Simulation summary

## freestanding (100)-oriented Hf$_{0.5}$Zr$_{0.5}$O$_2$ thin film 6 cation layers thick, cut from the ferroelectric orthorhombic Pca2_1 phase, spontaneous polarization along c, Hf/Zr/Hf/Zr plane sequence, top and bottom surfaces each with 1 H$_2$O added per 26 Å²
PBEsol on r2SCAN+rVV10 geometries results
remark: the same calculation in r2SCAN+rVV10 missed its lab check; the bare film is only metastable
ΔE$_{ads}$ per H$_2$O vs. the bare slab (exothermic if negative): -1.901 eV